Relaxed structures from a DFT study of the reaction C2H5* → C2H5(g) (desorption of a radical) at a surface Al atom on otherwise clean AlSb(110)

They can include metastable forms and reference structures, such as a clean host or a free molecule. Learned potentials proposed many of the starting structures, and made any amorphous part.

A slab (Al30C2H17Sb30, net moment 1 μB), relaxed in r2SCAN+rVV10 with the first 24 atoms held:
79
Lattice="13.0637 0 0 0 12.3166 0 0 0 27.5" pbc="T T F"
H 2.177 3.626 6
H 6.532 3.626 6
H 10.886 3.626 6
H 2.177 9.784 6
H 6.532 9.784 6
H 10.886 9.784 6
H 0 0.912 6.114
H 4.355 0.912 6.114
H 8.709 0.912 6.114
H 0 7.071 6.114
H 4.355 7.071 6.114
H 8.709 7.071 6.114
Al 0 0 7.404
Al 4.355 0 7.404
Al 8.709 0 7.404
Sb 2.177 4.619 7.404
Sb 6.532 4.619 7.404
Sb 10.886 4.619 7.404
Al 0 6.158 7.404
Al 4.355 6.158 7.404
Al 8.709 6.158 7.404
Sb 2.177 10.777 7.404
Sb 6.532 10.777 7.404
Sb 10.886 10.777 7.404
Al 2.179 3.006 9.55
Al 6.532 2.99 9.528
Al 2.179 9.158 9.547
Al 10.89 9.162 9.547
Sb 0.004 1.467 9.602
Sb 4.352 1.459 9.608
Sb 8.712 1.458 9.609
Al 10.887 3.002 9.552
Sb 0 7.622 9.609
Sb 4.353 7.615 9.617
Sb 8.707 7.632 9.599
Al 6.522 9.162 9.552
Sb 6.529 4.543 11.705
Al 8.715 6.079 11.743
Sb 2.174 4.524 11.756
Sb 10.89 4.53 11.759
Al 0.006 6.082 11.767
Al 4.341 6.078 11.784
Sb 2.175 10.666 11.763
Sb 6.525 10.668 11.772
Sb 10.896 10.686 11.751
Al 0.007 12.237 11.752
Al 4.347 12.222 11.757
Al 8.705 12.22 11.757
Sb 0.004 1.503 13.907
Sb 4.318 1.489 13.917
Sb 8.711 1.49 13.92
Al 6.511 2.994 13.894
Sb 8.721 7.693 13.884
Al 10.885 3.044 14.006
Al 2.165 3.086 14.03
Sb 0.014 7.628 13.953
Sb 4.355 7.568 13.979
Al 2.206 9.178 14.019
Al 6.483 9.18 14.032
Al 10.921 9.211 14.003
Al 0.026 5.582 15.63
Al 8.86 5.679 15.559
Al 4.349 11.768 15.582
Al 8.707 11.76 15.573
Al 13.062 11.784 15.568
Sb 6.449 4.707 15.929
Al 4.101 6.117 16.25
Sb 2.154 4.285 16.394
Sb 10.906 4.297 16.391
Sb 2.167 10.506 16.356
Sb 6.531 10.505 16.367
Sb 10.891 10.502 16.356
H 5.126 7.858 17.799
C 4.271 7.178 17.897
H 3.387 7.825 17.957
H 5.3 5.72 19.157
C 4.397 6.337 19.171
H 3.548 5.659 19.294
H 4.446 6.961 20.068
